silanol-terminated SiO2 (α-cristobalite, (101) face) with 4.9 single ≡Si–OH sites per nm², O atom (in C6H18HfN3OZn; bonded to Hf and Zn; accepting an H bond from O) of the adsorbed product of the step Zn-O-H* + Hf(NMe2)4 → Zn-O-Hf(NMe2)3* + HNMe2 (earlier: ZnMe2 binds at O-H and loses Me as CH4, then H2O replaces the grafted group's Me with OH, releasing CH4), adsorption density 0.61 nm⁻² | PBEsol ΔSCF on r²SCAN+rVV10 geometries (remark: its lab check passed, but had no case like this; the product may have lower forms) | O 1s core ionization energy (relative to the vacuum level of the surface with no adsorbate, calibrated using one experimental peak): 535.67 eV | O 1s chemical shift referenced to the substrate's own O 1s line: -2.27 eV
clean Mo(110), O atom (in CH3O; bonded to C, and to 3 Mo of the surface) of reacted MeOH (split into CH3O (on Mo) and H (on Mo)), adsorption density 0.89 nm⁻² | r²SCAN ΔSCF on r²SCAN+rVV10 geometries (remark: other products may be lower) | oxygen 1s electron binding energy below the Fermi level after calibration against a single experimental peak: 532.20 eV